{"compound": "GeBi4Te7", "space_group": "P-3m1", "system": "-3% biaxial strain in the (0001) plane, other dimensions held", "method": "rVV10", "energy relative to the unstrained structure [meV/atom]": 18.71, "mean in-plane normal stress in the tension-positive convention [GPa]": -3.072}
{"compound": "orthorhombic Ga3AlPAs3", "space_group": "Amm2", "system": "+1.5% biaxial strain in the (001) plane", "method": "LAK", "energy relative to the unstrained structure [meV/atom]": 4.470, "mean in-plane normal stress in the tension-positive convention [GPa]": 1.820}